Simulation summary

Crystal, Space group, Case, Functional, Frequency below which heat is carried (50%) [cm-1], Frequency below which heat is carried (90%) [cm-1]
Mn3Si2Te6, #163, T = 600 K, r2SCAN+rVV10, 34, 77
CaNb2O3(PO4)2, #15, T = 300 K, r2SCAN, 67, 275
TlAlF4, #15, T = 300 K, r2SCAN, 315, 505
FeIn2AlO6, #146, T = 300 K, r2SCAN+U, 69, 126
CrGeSbO6, #102, T = 300 K, r2SCAN+U, 97, 221
Ba4AgCuO6, #63, T = 300 K, r2SCAN, 43, 124
CoSc2TiO6, #146, T = 300 K, r2SCAN+U, 78, 191
Ra2H2Te, #139, T = 300 K, r2SCAN+rVV10, 43, 76